A (100)-oriented surface of Fe₂La₃N₃P₂ in I4/mmm, #139 (7.5 Å thick layer) was studied in DFT-PBEsol, where its work function equals 2.90 eV.

A (100)-oriented surface of NiRu₂Mo in Imm2, #44 (4.1 Å thick layer) was studied in DFT-r2SCAN, where its work function equals 4.30 eV.

A (112̄0)-oriented surface of Hf₂CSn in R3m, #160 (8.2 Å thick layer) was studied in DFT-PBEsol, where its work function equals 3.74 eV.

Within DFT-HSE06, a (100)-oriented surface of AlAu₂Sr₂ in Fdd2, #43 (5.4 Å thick layer) is found to have a work function of 2.82 eV.

A (010)-oriented surface of NiPdTe in Pnma, #62 (7.5 Å thick layer) was studied in TM, where its work function equals 4.72 eV.

Within r2SCAN+D3(BJ), a (010)-oriented surface of Zn₆Cu₅Pd in Cmmm, #65 (11.4 Å thick layer) is found to have a work function of 4.57 eV.

Within DFT-HSE06, a (311)-oriented surface of L12 Ir₃Ti in Pm3̄m, #221 (3.5 Å thick layer) is found to have a work function of 4.63 eV.

Within MVS, a (112̄0)-oriented surface of Ru₇Mo in P6̄m2, #187 (6.8 Å thick layer) is found to have a work function of 4.33 eV.

Within DFT-PBEsol, a (010)-oriented surface of V₂Se₃ in P2₁/m, #11 (11.4 Å thick layer) is found to have a work function of 4.95 eV.

A (100)-oriented film of Al₆Ni₃PtCo₂ (thickness ≈ 12 Å, indexed as {102} in the underlying tetragonal cell, Cu substituted for the outermost Co) was studied in DFT-HSE06 (remark: doubtful), where its work function equals 4.70 eV.

Within HSE06+D3(BJ), a nanosheet of NiNbTe₅ in Cmcm, #63 (2-layer stack) is found to have a work function of 4.89 eV.

Within DFT-PBEsol, a (112̄0)-oriented surface of Ni₄MgP₂ in R3̄m, #166 (3.8 Å thick layer) is found to have a work function of 4.48 eV.

Within DFT-r2SCAN, a (010)-oriented surface of ZnNi₈Si₂ in Immm, #71 (9.3 Å thick layer) is found to have a work function of 4.94 eV.

A nanosheet of Mn₃VTe₈ in R3̄m, #166 (thickness 1 layer) was studied in DFT-r2SCAN, where its work function equals 4.95 eV.

The (010) surface of Mg2ZnSi in Amm2 (5.8 Å film) was studied in DFT-HSE06, where its work function equals 4.12 eV.

Experimentally, Ta (Im-3m) has a work function of 4.07 eV (thermionic emission). Within DFT (LDA), a (311)-oriented surface of bcc Ta (5.4 Å thick layer) is found to have a work function of 4.06 eV.